{"formula": "Al2SnSi2O8", "sg": "C2/c, #15", "xc": "DFT (r2SCAN)", "atomic volume [Å3/atom]": 13.9}
{"formula": "ThTl3", "sg": "Pm-3m, #221", "xc": "DFT (r2SCAN)", "net magnetic moment μ [Bohr magnetons per atom]": 0.00}
{"formula": "α-Hg2MoO4", "xc": "DFT (r2SCAN)", "net magnetic moment μ [Bohr magnetons per atom]": 0.00}
{"formula": "Cu3Ga", "sg": "Pm-3m, #221", "case": "(221) surface plane", "xc": "DFT (r2SCAN)", "E_vac − E_F [eV]": 4.62}
{"formula": "RbNaIn2Te4", "sg": "P4/mcc, #124", "xc": "r2SCAN+rVV10", "shear modulus μ [GPa]": 13, "modulus of elasticity [GPa]": 32}
{"formula": "PbNd3Sn3TaO14", "sg": "P2_1, #4", "xc": "DFT (r2SCAN)", "mass per unit volume [g/cm^3]": 7.73, "signed distance to the hull of all other phases (positive above) [meV per atom]": 100}
{"formula": "ordered MoGe0.5Si0.5", "sg": "P-6m2, #187", "case": "(11-20) surface plane", "xc": "DFT (r2SCAN)", "E_vac − E_F [eV]": 4.67}
{"formula": "Li5MgZnAs3", "sg": "Cm", "xc": "ensemble Monte Carlo (on r2SCAN's valleys corrected by HSE06)", "drop in electron drift velocity from its peak to its value at twice the peak field [%]": 17, "peak electron drift velocity [10⁷ cm/s]": 1.10, "applied field needed to bring electrons to 90% of their highest drift velocity [kV/cm]": 100, "μ_e along the field (Monte Carlo) [cm² V⁻¹ s⁻¹]": 160, "ensemble-averaged electron energy at a field strength of 100 kV/cm [eV]": 0.106, "transient electron drift velocity averaged over the initial 50 nm at 100 kV/cm [10⁷ cm/s]": 0.95}
{"formula": "ZnGaNOF6", "sg": "Pnma, #62", "xc": "r2SCAN+rVV10", "net magnetic moment μ [Bohr magnetons per atom]": 0.00}
{"formula": "PtGeSe", "sg": "Pca21", "case": "(010) surface", "xc": "DFT (r2SCAN)", "ionization energy [eV]": 5.61}
{"formula": "Sr3In(BO3)3", "sg": "R-3, #148", "xc": "DFT (r2SCAN)", "mass per unit volume [g/cm^3]": 4.67, "signed distance to the hull of all other phases (positive above) [meV per atom]": -17, "atomization energy per atom [eV/atom]": 6.11}
{"formula": "ZrNb3O6", "sg": "R-3, #148", "case": "(10-11) surface plane", "xc": "DFT (r2SCAN)", "ionization energy [eV]": 4.33}